Formula; Space group; Case; Functional; Remark; Result
CH3 on O/Ru(0001) at an O precoverage of 5.9 atoms/nm²; -; slab cell with a surface area of 1.02 nm²; RPBE//rev-vdW-DF2; the same calculation in rev-vdW-DF2 missed its lab check on clean surfaces; "adsorption energy (negative if bound) -1.44 eV; change in adsorption energy from the clean surface (positive if weaker) 0.35 eV"
amorphous indium gallium oxide with an atomic In:Ga ratio of 1:2; -; "O atom (bonded to 1 In and 2 Ga; to 1 In and 3 Ga without the defect; 3.33 Å from the defect) at an O vacancy holding one H (charge +1; as H on metal; the missing O was bonded to 1 In and 2 Ga; nearest metals Ga at 1.8 Å, Ga at 1.9 Å, In at 2.1 Å, Ga at 3.0 Å and Ga at 3.3 Å)"; r2SCAN meta-GGA; "such values missed their lab check; a learned potential made the glass"; "quadrupole coupling C_Q of ¹⁷O 3.02 MHz; field-gradient asymmetry η 0.18"
a shorted capacitor of polar (Pca21) Hf0.5Zr0.5O2 (111) between Ir(111) electrodes; -; 6 cation planes thick, ordered alloy, fcc Ir strained to fit the film, abrupt single-domain model, polarization counted from cubic fluorite, with 1/2 O removed for each outermost cation at its top interface; LDA on r2SCAN+rVV10 geometries; not checked against measurements; "difference between the polarities in the two interfaces' mean electron barrier (polarized up minus down) -0.09 eV; energy difference between the polarities (polarized up minus down) 0.06 J/m²"
hexagonal La2O3; P-3m1; F on O's site next to Zr on La's site, charge -1, spin 1/2, on the O site with 6 La at a mean 2.73 Å, about C1 symmetry, nucleus: Zr with 5 O at 2.05 to 2.20 Å, part of the defect, 4.22 Å from the atom with the most spin; PBEsol on HSE06 geometries; the cell is far too small for this state; "quadrupole coupling eQVzz/h of ⁹¹Zr -67.8 MHz; net spin on the atom (in its Voronoi cell) 0.008 electrons"
diamond cubic Si; Fd-3m; Al on Si's site next to In on Si's site, net spin 0 μB at charge 0 and 1 μB at charge -1; DD-r2SCAN; -; "transition level above valence band (0/-1) 0.56 eV; transition level below conduction band (0/-1) 0.59 eV"
alpha-quartz GeO2; P3121; Ag on Ge's site; HSE06 hybrid DFT; "not converged with the cell's size; less sure for a partly filled d or f shell; the host's gap may be too narrow"; "transition level above valence band (+3/+2) 1.29 eV; transition level below conduction band (+3/+2) 4.29 eV; transition level above valence band (+2/+1) 2.18 eV; transition level below conduction band (+2/+1) 3.40 eV"
Mg diffusion along the Cu(111)/β-Si3N4(0001) coincidence interface; -; 9:1 lattice match, 0° rotation, strains of -0.3% and -0.3% in Si3N4; RPBE; "the same calculation in r2SCAN missed its lab check; an idealized interface; may depend on the cell's width"; energy of the Mg interstitial or interstitialcy above the most stable state of Mg there 0.23 eV
substitutional rhenium on an niobium site in a-NbN; -; average over sites; PBEsol on r2SCAN geometries; "not checked against measurements; a learned potential made the glass; sites were chosen for an easy hop of the host's atom"; "binding energy to a neighbouring Nb vacancy (positive if they attract) -0.06 eV; barrier to hop into a neighbouring Nb vacancy 1.51 eV; activation energy of the vacancy hop relative to Nb's own (barrier difference less binding) 0.03 eV"
reaction MoCp2* + H* → Mo(Cp)* + CpH* on Si-terminated Mo3Si(110); -; -; harmonic transition-state theory on r2SCAN+rVV10//rev-vdW-DF2; "the same calculation in rev-vdW-DF2 missed its lab check on barriers; an adsorbate's ring lies on the surface, and has nearly left its metal; the saddle is only one stage's, and another may be higher; DFT didn't follow the whole path"; "log10 of the forward rate constant in s⁻¹ (200 °C, per site at unit coverages) 5.2; log10 of the forward rate constant in s⁻¹ (300 °C, per site at unit coverages) 6.7; log10 of the forward rate constant in s⁻¹ (400 °C, per site at unit coverages) 7.8"
attack of the HO2⁻ anion on the Si-N bond of the silicon nitride model cluster Si(OH)3-NHSi(OH)3 in aqueous solution, cleaving it with the O-O bond of the anion preserved; -; 3 additional explicit water molecules, 1 M etchant, associative mechanism; r2SCAN-D4/SMD//B3LYP-D4; "this method missed its lab check; ωB97M-V's Si-N barriers are far below those from measured etch rates"; "Gibbs energy barrier at 25 °C (largest rise from the reactants or any minimum reached first) 41.2 kJ/mol; log10 of the Eyring rate per bond in s⁻¹ (25 °C, 1 mol/L of etchant) 5.6"
Al; Fm-3m; Be migration by the vacancy mechanism, on Al's site, paired with a vacancy of Al; RPBE on r2SCAN geometries; the same calculation in r2SCAN missed its lab check on differences between solutes; "activation energy of diffusion with equilibrium vacancies 1.04 eV; activation energy of diffusion at a fixed vacancy concentration 0.50 eV"
MFM capacitor at V = 0 (film: Pca21 Hf0.5Zr0.5O2 (001), both electrodes: Mo (110)); -; 8 cation planes thick, ordered alloy, bcc Mo strained to fit the film, abrupt single-domain model, polarization counted from cubic fluorite, with Sr in place of all the outermost cations and 1 O removed for each outermost cation at its top interface, polarized toward the top interface, planes counted from the interface that the polarization points away from; r2SCAN+rVV10; "not checked against measurements; the film became distorted at an interface"; "density of states at the Fermi level in cation plane 7 0.0046 per eV per cation; density of states at the Fermi level in cation plane 8 0.053 per eV per cation"
m-HfO2; -; yttrium-vacancy pair (Y_{Hf}–V_{O}), O site, CN = 3 (Hf), d_avg = 2.08 Å, M = 0 μB (q = -1), 1 μB (q = -2); HSE06 hybrid DFT; "the pair isn't bound at some charges; from an extrapolated curve; such barriers missed their lab check, and real ones can be far lower"; Marcus capture barrier (electron capture at charge -1) 0.13 eV
gas-phase dissociative ionization e⁻ + CF3CHFCF3 → i-C3F7 + H⁺ + 2 e⁻; -; parent molecule: 1,1,1,2,3,3,3-heptafluoropropane; CCSD(T)//ωB97X-D3(BJ); -; thermochemical threshold energy at 0 K 17.99 eV
amorphous In-Ga-Zn-O (In:Ga:Zn = 4:1:1); -; "In atom (bonded to 5 O; 3.70 Å from the defect) at an O vacancy holding two H (charge 0; as two H on metals; the missing O was bonded to 3 In; nearest metals In at 2.1 Å, In at 2.2 Å, In at 2.2 Å, In at 3.0 Å and In at 3.4 Å)"; LAK on r2SCAN geometries; "such values missed their lab check, which had only other elements; a learned potential made the glass"; quadrupole coupling C_Q of ¹¹⁵In 254 MHz
Sb2Te3; R-3m; tetradymite structure, [10-10] tension, transverse and shear stresses relaxed; r2SCAN+rVV10; past the first instability in r2SCAN+rVV10; "lowest phonon frequency (over a small supercell's wavevectors without the translations, negative if imaginary, at 7.5% tensile strain) -1.20 THz; lowest phonon frequency (over a small supercell's wavevectors without the translations, negative if imaginary, at 10% tensile strain) -1.70 THz; lowest phonon frequency (over a small supercell's wavevectors without the translations, negative if imaginary, at 12.5% tensile strain) -2.24 THz; lowest phonon frequency (over a small supercell's wavevectors without the translations, negative if imaginary, at 22.5% tensile strain) -2.41 THz"